compound; space group; case; measured; method; remark; workfunction [eV]
Sn3P4; R-3m; (11-20) surface, 6.1 Å film; -; DFT (PBEsol); -; 4.41
Sc3Pt2Ga3; -; (10-10) film, about 12 Å thick (on the ordered crystal's own axes), with Ir for the outermost Pt; -; DFT (r2SCAN); -; 3.45
Mn3Ga4; R-3m; (10-11) surface, 3.5 Å film; -; HISS; -; 4.13
Au12Ge; Im-3; (001) surface, 3.8 Å film; -; DFT (r2SCAN); doubtful; 5.38
BaAu3Bi3; #176; (0001) slab, 9.6 Å thick; -; hybrid DFT (HSE06); -; 4.03
IrB; P-6m2; (11-20) surface, 7.5 Å film; -; optB86b-vdW; -; 5.56
V; Im-3m; (001) surface, 8.9 Å film; V (bcc, Im-3m): work function = 4.3 eV (photoelectric emission); DFT-LDA; -; 4.03
ZrAuGa; #216; (110) slab, 4.4 Å thick; -; DFT (r2SCAN); -; 3.99
Hf4NiAl; #124; (101) slab, 8.1 Å thick; -; DFT (PBEsol); -; 3.83
TiPdAl; P63/mmc; (10-10) surface, 7.7 Å film; -; r2SCAN+SOC; -; 4.83
AgIn4; I4/m; (110) surface, 19.5 Å film; -; mTASK; doubtful: the cells may differ in a second way, such as a distortion that only some of them made, so their differences needn't come from the stated change; 3.60
BaPd2Ga; R-3m; (11-20) surface, 4.4 Å film; -; DFT (r2SCAN); -; 3.55
Au4InSn2; #55; (010) slab, 15.6 Å thick; -; MS-PBEl; -; 4.31
InSnSb; #160; (11-20) slab, 4.2 Å thick; -; r2SCAN+SOC; -; 4.54
Ta3Al2C; #213; (001) slab, 7.0 Å thick; -; hybrid DFT (HSE06); -; 4.11
Nb2Ir2In; P4/mbm; (100) surface, 11.5 Å film; -; DFT (r2SCAN); -; 4.20
Hf2TaSi2; #127; (100) slab, 13.6 Å thick; -; rMS-RPBEl; -; 3.79
SrCuS2; #63; (001) slab, 6.8 Å thick; -; hybrid DFT (HSE06); -; 4.13
Cu3Sn; -; film, in (111) orientation,, thickness of about 9 Å, with substitution of the outermost Sn by Pt; -; DFT (r2SCAN); -; 4.94
Sc2CoIn; #123; (110) slab, 8.9 Å thick; -; DFT (r2SCAN); -; 3.95
Ba2Sr6Au; #225; (111) slab, 14.1 Å thick; -; hybrid DFT (HSE06); -; 2.56
PtPd8Zn2; C2/m; (100) surface, 20.1 Å film; -; mBEEF; -; 4.62
ScHfRhCo; #216; (110) slab, 6.7 Å thick; -; optB86b-vdW; -; 4.19
IrNi4; #87; (101) slab, 9.0 Å thick; -; hybrid DFT (HSE06); doubtful; 4.40